DFT-r2SCAN predicts that CaMnSe2 in P-4m2, No. 115 has a mass density of 3.54 g/cm³, an energy relative to the most stable decomposition products of 189 meV/atom and a cohesive energy of 4.03 eV/atom.
r²SCAN+rVV10 gives Ag2GaBS4 in I-4, No. 82 a mass density of 4.76 g/cm³, an energy relative to the most stable decomposition products of 10 meV/atom and a cohesive energy of 3.98 eV/atom.
DFT-r2SCAN predicts that Hf2Ir5Si3 in Cmc21 has a mass density of 15.57 g/cm³, an energy relative to the most stable decomposition products of 72 meV/atom, a cohesive energy of 7.15 eV/atom and a density of states at the Fermi energy of 0.31 per eV per atom.
r²SCAN+rVV10 gives BiSc(BO3)2 in R-3, No. 148 a mass density of 5.46 g/cm³, an energy relative to the most stable decomposition products of 3 meV/atom and a cohesive energy of 6.33 eV/atom.
DFT-r2SCAN gives Sc11Ni4Al9 in Cmmm, No. 65 a mass density of 3.75 g/cm³, an energy relative to the most stable decomposition products of -30 meV/atom, a cohesive energy of 4.54 eV/atom and a density of states at the Fermi energy of 0.47 per eV per atom.
DFT-r2SCAN predicts that K2NaAlP2 in Ibam, No. 72 has a mass density of 2.09 g/cm³, an energy relative to the most stable decomposition products of -62 meV/atom and a cohesive energy of 2.90 eV/atom. Experiment gives K2NaAlP2 (phase not stated) a density of 2.1 g/cm³ (orthorhombic, X-ray density).
r²SCAN+U+rVV10 predicts that PbCuAsO4 in P-1, No. 2 has a mass density of 6.62 g/cm³ and an energy relative to the most stable decomposition products of 7 meV/atom.
DFT-r2SCAN predicts that Ti3Ta2C4 in C2/m, No. 12 has a mass density of 8.84 g/cm³, an energy relative to the most stable decomposition products of 35 meV/atom, a cohesive energy of 7.60 eV/atom and a density of states at the Fermi energy of 0.28 per eV per atom.
DFT-r2SCAN predicts that Hg3SeS2 in Cc, No. 9 has a mass density of 7.59 g/cm³, an energy relative to the most stable decomposition products of 25 meV/atom and a cohesive energy of 1.86 eV/atom.
r²SCAN+rVV10 predicts that Ag2SiS3 in Cc, No. 9 has a mass density of 4.66 g/cm³, an energy relative to the most stable decomposition products of 1 meV/atom and a cohesive energy of 3.86 eV/atom. Measurements on Ag2SiS3 (monoclinic, P21/c) find a density of 4.3988 g/cm³ (calculated from X-ray cell).
DFT-r2SCAN gives wurtzite-kesterite Cu2ZnSnS4 a mass density of 4.60 g/cm³, an energy relative to the most stable decomposition products of 9 meV/atom and a cohesive energy of 3.61 eV/atom. Experiment gives Cu2ZnSnS4 (tetragonal) a density of 4.49 g/cm³ (directly measured).
r²SCAN+rVV10 gives BeAl2SiN4 in Pc a mass density of 3.28 g/cm³, an energy relative to the most stable decomposition products of 20 meV/atom and a cohesive energy of 5.97 eV/atom.
DFT-r2SCAN predicts that monoclinic PbCrO4 has a mass density of 6.09 g/cm³, an energy relative to the most stable decomposition products of -94 meV/atom and a cohesive energy of 4.69 eV/atom. When it is measured, the density is 6 g/cm³ (crocoite) and the cohesive energy is 2519.2 kJ/mol (298.15 K, atomisation enthalpy at 298 K).
rev-vdW-DF2 predicts that ZrNbTe4 in C2/m, No. 12 has a mass density of 6.90 g/cm³, an energy relative to the most stable decomposition products of 42 meV/atom and a density of states at the Fermi energy of 0.59 per eV per atom.
DFT-r2SCAN predicts that CuRhSnS4 in P4_122, No. 91 has a mass density of 5.26 g/cm³, an energy relative to the most stable decomposition products of -81 meV/atom and a cohesive energy of 4.09 eV/atom.
DFT-r2SCAN gives Pb2In3Cl7 in Cmc2_1, No. 36 a mass density of 4.27 g/cm³, an energy relative to the most stable decomposition products of 45 meV/atom and a cohesive energy of 2.97 eV/atom.
DFT-r2SCAN predicts that Fe6Zn2C in P4/mmm, No. 123 has a mass density of 7.69 g/cm³, an energy relative to the most stable decomposition products of 87 meV/atom, a cohesive energy of 4.21 eV/atom and a density of states at the Fermi energy of 0.59 per eV per atom.
DFT-r2SCAN predicts that GaIrO4 in I4_1md, No. 109 has a mass density of 8.72 g/cm³, an energy relative to the most stable decomposition products of -7 meV/atom, a cohesive energy of 4.88 eV/atom and a density of states at the Fermi energy of 0.11 per eV per atom.
DFT-r2SCAN gives CaY4Si3O13 in P6_3, No. 173 a mass density of 4.45 g/cm³, an energy relative to the most stable decomposition products of -15 meV/atom and a cohesive energy of 6.89 eV/atom.
r²SCAN+rVV10 predicts that Lu3AlO6 in Cmc2_1, No. 36 has a mass density of 8.83 g/cm³, an energy relative to the most stable decomposition products of 31 meV/atom and a cohesive energy of 7.23 eV/atom.
vdW-DF-cx gives orthorhombic InS in Pnnm, No. 58 a mass density of 5.33 g/cm³ and an energy relative to the most stable decomposition products of -21 meV/atom. Measurements on it find a density of 5.18 g/cm³.
DFT-r2SCAN predicts that AgZnGaTe3 in I-42d, No. 122 has a mass density of 5.78 g/cm³, an energy relative to the most stable decomposition products of 10 meV/atom and a cohesive energy of 2.74 eV/atom.
DFT-r2SCAN predicts that AgMg2GaSe4 in I-42m, No. 121 has a mass density of 4.40 g/cm³, an energy relative to the most stable decomposition products of 6 meV/atom and a cohesive energy of 3.41 eV/atom.
DFT-r2SCAN predicts that RbCd4Bi3 in P4/mmm has a mass density of 7.24 g/cm³, an energy relative to the most stable decomposition products of 4 meV/atom, a cohesive energy of 1.66 eV/atom and a density of states at the Fermi energy of 0.09 per eV per atom.
DFT-r2SCAN predicts that FeSi4P4 in P1, No. 1 has a mass density of 3.39 g/cm³, an energy relative to the most stable decomposition products of -22 meV/atom and a cohesive energy of 4.37 eV/atom.
DFT-r2SCAN gives Ca5Sb3 in P6_3/mcm, No. 193 a mass density of 3.79 g/cm³, an energy relative to the most stable decomposition products of 12 meV/atom, a cohesive energy of 3.44 eV/atom and a density of states at the Fermi energy of 0.10 per eV per atom.
DFT-r2SCAN gives YZr2N3 in P-3m1, No. 164 a mass density of 6.79 g/cm³, an energy relative to the most stable decomposition products of 10 meV/atom, a cohesive energy of 6.94 eV/atom and a density of states at the Fermi energy of 0.26 per eV per atom.
DFT-r2SCAN gives Zr6MnZn5 in Immm, No. 71 a mass density of 7.15 g/cm³, an energy relative to the most stable decomposition products of 39 meV/atom, a cohesive energy of 3.98 eV/atom and a density of states at the Fermi energy of 0.49 per eV per atom.
DFT-r2SCAN predicts that trigonal SrGe2 has a mass density of 5.07 g/cm³, an energy relative to the most stable decomposition products of -47 meV/atom and a density of states at the Fermi energy of 0.09 per eV per atom.
DFT-r2SCAN predicts that AuAs2 in C2/c, No. 15 has a mass density of 8.78 g/cm³, an energy relative to the most stable decomposition products of 5 meV/atom, a cohesive energy of 3.09 eV/atom and a density of states at the Fermi energy of 0.39 per eV per atom.
DFT-r2SCAN gives Ca2Ta15O32 in R-3, No. 148 a mass density of 8.92 g/cm³, an energy relative to the most stable decomposition products of 34 meV/atom, a cohesive energy of 7.33 eV/atom and a density of states at the Fermi energy of 0.20 per eV per atom.
rev-vdW-DF2 predicts that Na2AuBi in Cmcm, No. 63 has a mass density of 7.07 g/cm³ and an energy relative to the most stable decomposition products of -19 meV/atom.